extra Mg atom in amorphous fluorosilicate glass (SiOF) with 7% F, EF = (E_VBM + E_CBM)/2 | PBEsol on r2SCAN geometries (remark: not checked against measurements; the glass is a bond-switching model) | lowest-energy charge state: 2 e
OH-terminated amorphous SiO2 (4.1 OH nm⁻²), C atom (in C4H12NSi; bonded to 3 H and C; one of 3 alike) of the adsorbed product of the step O-H* + SiH2(NHtBu)2 → O-SiH2(NHtBu)* + tBuNH2, adsorption density 0.69 nm⁻² | r2SCAN on r2SCAN+rVV10 geometries (remark: one small patch, and a learned potential made the glass; the surface is metastable, as it has a lower form; the product may have lower forms) | ground-state Bader charge of C: 0.04 e | q_Bader(C) with the core hole (hole charge included): -1.11 e | extra electrons in the adsorbate's Bader volumes with the core hole relative to the ground state (overestimate of charge transfer): 0.06 | initial-state ΔBE(C 1s) range across like atoms (max − min): 0.22 eV
polar orthorhombic (Pca21) HfO2 with Ti on 12.5% of the cation sites, (001) film at +2% biaxial strain, one quasi-random Hf28Ti4O64 cell, single domain, axis 1 the long one and 3 along the polarization as counted from fluorite | r2SCAN+rVV10 | clamped-ion piezoelectric coefficient e33: 0.56 C m⁻² | internal-strain contribution to the piezoelectric constant e33: -3.70 C m⁻² | unrelaxed-ion elastic constant C33: 441 GPa
HfBi2 intermetallic (space group Pnnm, #58), DFT-r2SCAN optimised structure, c0 < a0 < b0 | r2SCAN + spin-orbit coupling + Boltzmann transport with a constant mean free path (remark: not checked against measurements; without dispersion, so weakly bound layers or chains may lie too far apart) | relative resistivity change in a transverse magnetic field (orbital effect, averaged over three axes, B times mean free path of 100 T nm): 3.3 % | relative resistivity change in a transverse magnetic field (orbital effect, averaged over three axes, B times mean free path of 1000 T nm): 94 % | three-axis-averaged longitudinal orbital magnetoresistance at Bλ = 100 T·nm: 0.87 % | three-axis-averaged longitudinal orbital magnetoresistance at Bλ = 1000 T·nm: 9.0 %